First-principles data

We ran r²SCANh on Ti10SiO22 [No. 5] (remark: without LO-TO splitting) and found that its ω_max(Γ) is 1007 cm^-1. When RbGdTi2O6 [No. 36] is calculated with HSE06 (remark: without LO-TO splitting), the ω_max(Γ) is 847 cm^-1. We ran r²SCANh on Ti2PoO6 [No. 2] (remark: without LO-TO splitting) and found that its ω_max(Γ) is 829 cm^-1. We ran HSE06+D3 on PbSbSeSF [No. 12] (remark: without LO-TO splitting) and found that its ω_max(Γ) is 334 cm^-1. We ran r2SCAN on Li5Mg2AlP4 [No. 121] (remark: without LO-TO splitting) and found that its ω_max(Γ) is 469 cm^-1. We ran r2SCAN on HfP2O6 [No. 4] (remark: without LO-TO splitting) and found that its ω_max(Γ) is 1229 cm^-1. When TlLaO2 [No. 166] is calculated with r²SCANh (remark: without LO-TO splitting), the ω_max(Γ) is 422 cm^-1. When PbTi2GeO6 [No. 146] is calculated with r2SCAN (remark: without LO-TO splitting), the ω_max(Γ) is 703 cm^-1. We ran HSE06 on K3Li4Lu7SnO16 [No. 160] (remark: without LO-TO splitting) and found that its ω_max(Γ) is 686 cm^-1. When Sr(ClO3)2 [No. 4] is calculated with r2SCAN (remark: without LO-TO splitting), the ω_max(Γ) is 1015 cm^-1. We ran r²SCAN+rVV10 on Na2SnGeBr6 [R3] (remark: without LO-TO splitting) and found that its ω_max(Γ) is 201 cm^-1. We ran r²SCANh on InGa2N3 [No. 9] (remark: without LO-TO splitting) and found that its ω_max(Γ) is 683 cm^-1. When Lu2W3O12 [No. 32] is calculated with r²SCANh (remark: without LO-TO splitting), the ω_max(Γ) is 1035 cm^-1. We ran r²SCAN+U on W3TeO12 [No. 148] (remark: without LO-TO splitting) and found that its ω_max(Γ) is 1044 cm^-1. We ran r²SCAN+rVV10 on KNaCu6S4 [No. 166] (remark: without LO-TO splitting) and found that its ω_max(Γ) is 447 cm^-1. We ran r²SCAN+U on β′-MoO3 (remark: without LO-TO splitting) and found that its ω_max(Γ) is 1029 cm^-1. Measurements on MoO3 (Pnma) find a highest zone-centre phonon of 1004 cm⁻¹ (298 K, b_u Mo-O1 stretch, infrared spectroscopy).